Al on a Si site at the Si-terminated CoSi$_{2}$(111)/bcc Ta(110) coincidence interface, one impurity atom per 1.22 nm², near-coincidence match of 5:8 surface cells, in-plane rotation 24.7°, misfit accommodated by straining the tantalum 0.5% and -1.5% by r²SCAN (remark: not checked against measurements; an idealized interface, with no sites tried inside the Ta) -> E$_{seg}$,min (from a substitutional site in bulk CoSi$_{2}$, negative if bound) -0.35 eV
Cl substituting for Si at the Σ3 (112)[1-10] symmetric tilt boundary in fluorite CoSi$_{2}$, substitutional at the most compressed Si site, one solute per 1.04 nm² by r²SCAN (remark: not checked against measurements) -> segregation energy relative to a substitutional site in bulk CoSi$_{2}$ (negative = favorable segregation) -0.32 eV
Ru_Co at the Si-terminated CoSi$_{2}$(111)/N-terminated WC-type TaN(0001) coincidence interface, 0.86 nm² of interface per solute atom, surface cell ratio 7:12, relative rotation 10.9°, residual TaN strain -2.2% / -2.2% by RPBE (remark: not checked against measurements; an idealized interface, with no sites tried inside the TaN; a lower structure may exist; the clean interface may be only metastable) -> E$_{seg}$,min (from a substitutional site in bulk CoSi$_{2}$, negative if bound) -1.02 eV
Cl substituting for Co at the coincidence interface of Si-terminated CoSi2(111) with N-terminated wurtzite AlN(000-1), 1.10 nm² of interface per solute atom, surface cell ratio 9:13, relative rotation 13.9°, residual AlN strain 0.7% / 0.7% by PBEsol (remark: not checked against measurements; an idealized interface, with no sites tried inside the AlN; may depend strongly on the coverage) -> E$_{seg}$,min (from a substitutional site in bulk CoSi$_{2}$, negative if bound) -1.32 eV